Calculated properties

Calculations on monoclinic GaInAs₂ (Cm, #8) with HSE06 yield a cell volume per atom of 25.6 A^3/atom.

Calculations on orthorhombic TiTa₃C₄ (Pmmm, #47) with PBEsol+DMFT yield a largest local d moment surviving at long times in the paramagnet of 0.026 μB, a max. instantaneous d moment of 1.512 μB and a mass enhancement m*/m of 1.024.

Calculations on orthorhombic B₅N₃PAs (Imm2, #44) (biaxially strained by +4.5% in the (100) plane) with r²SCAN yield a cell volume per atom of 9.0 A^3/atom.

With PET-MAD-S 1.6 (machine-learned potential), we obtain for tetragonal AuLa₂Ba (P4mm, #99) (remark: without LO-TO splitting) a highest-frequency Γ mode without LO–TO splitting of 99 cm^-1.

Calculations on tetragonal NiRh₄ (I4/m, #87) with SG4 yield a wavenumber of the lowest-lying optical phonon at the Brillouin zone centre (negative if imaginary) of 165.0 cm^-1.

With HSE06, we obtain for Sn4ZnTe5 (I4) (remark: without LO-TO splitting) a highest-frequency Γ mode without LO–TO splitting of 147 cm^-1.

With PET-OMat-S (machine-learned potential), we obtain for CaBi2S4 (Cmcm) a wavenumber of the lowest-lying optical phonon at the Brillouin zone centre (negative if imaginary) of -63.81 cm^-1.

With HSE06, we obtain for arsenopyrite-type RuSbTe a calculated lowest direct bandgap of 1.570 eV. In experiments on RuSbTe (P21/c), the band gap is 0.5 eV.

With PBEsol, we obtain for rhombohedral GaCu₃Zr₂ (R-3m, #166) a bulk elastic modulus of 136 GPa.

With AM05, we obtain for Rb3K2AgO2Te (P-4m2) a ΔE_mix vs. P4/mmm Rb₅AgO₂Te and P4/mmm K₅AgO₂Te of 5.521 meV atom⁻¹.

Calculations on tetragonal SnCdNa₂Se₄ (I-4, #82) with r²SCAN yield a calculated band gap of 1.86 eV.

With HSE06, we obtain for La2Cu2I (P-6m2) (on the lattice of La2Ni2I) a calculated band gap of 0.00 eV.

Calculations on hexagonal ZrHf₃ (P-6m2, #187) with HSE06 yield a calculated band gap of 0.00 eV.

With r²SCAN+rVV10, we obtain for orthorhombic PtAsO₂F₆ (Cmmm, #65) a cell volume per atom of 12.6 A^3/atom.

With HSE06, we obtain for trigonal AlGaNP (P3m1, #156) (+3% uniaxial deformation along [0001]) a calculated band gap of 0.00 eV.

With HSE06, we obtain for AgInSn (Ima2) a density of states within about 0.2 eV of the Fermi energy of 0.339 states/eV per atom.